First-principles data

crystal; theory; closest Ru separation at the energetically most favourable adsorption site [Å]; z_ad − z_top(clean) at the lowest-energy site [Å]; net Bader charge at the lowest-energy adsorption site [e]; size of the adatom's Hirshfeld spin moment at its lowest-energy binding site [μB]; relative energy of the hcp site with respect to the fcc site [eV]
isolated Al adatom on Ru(0001) under 3% biaxial tensile strain; r2SCAN+rVV10; 2.46; 1.76; 1.16; 0.00; -0.208